First-principles data

Compound & Case & Method & Remark & Defect-induced initial-state Al 2p core-level shift for one atom 2.9 Å from the defect center [eV] & Defect-induced initial-state Al 2p core-level shift for one atom 3.0 Å from the defect center [eV] & Defect-induced initial-state O 1s core-level shift for one atom 3.1 Å from the defect center [eV] & Defect-induced initial-state Al 2p core-level shift for one atom 3.2 Å from the defect center [eV] & Defect-induced initial-state Al 2p core-level shift for one atom 3.3 Å from the defect center [eV] & Defect-induced initial-state Al 2p core-level shift for one atom 3.4 Å from the defect center [eV] \\
\hline
non-crystalline Al2O3 layer over a non-crystalline InGaZnO4 underlayer & In on Al's site (charge 0; 5.1 Å into the amorphous Al2O3 from the interface; nearest its centre are In at 0.0 Å, O at 2.0 Å and O at 2.0 Å) in a stack & PBEsol on HSE06 geometries & atoms' shifts narrowly missed their lab check; one small model of the interface & 0.09 & 0.40 & 0.40 & 0.01 & 0.05 & 0.15 \\